Al2FeIr2MnV2 (space group #115) by r²SCAN -> electrons per atom (filled shells, V 3d) 3.8, band centre from the Fermi level (filled shells, V 3d) -2.83 eV, electrons per atom (filled shells, Mn 3d) 6.1, band centre from the Fermi level (filled shells, Mn 3d) -1.63 eV, electrons per atom (filled shells, Fe 3d) 6.9, band centre from the Fermi level (filled shells, Fe 3d) -2.10 eV